Simulation summary

Ba₄SnBi₄ (P4₂/nmc, tetragonal); r2SCAN+rVV10; average Bader charge of Ba: 1.29 e; average Bader charge of Sn: 0.01 e; average Bader charge of Bi: -1.30 e
C18H10F4I2OS (P-1); r2SCAN+rVV10; average Bader charge of C: 0.08 e; average Bader charge of H: 0.08 e; average Bader charge of O: -1.32 e; average Bader charge of S: 1.33 e; average Bader charge of I: 0.27 e; average Bader charge of F: -0.68 e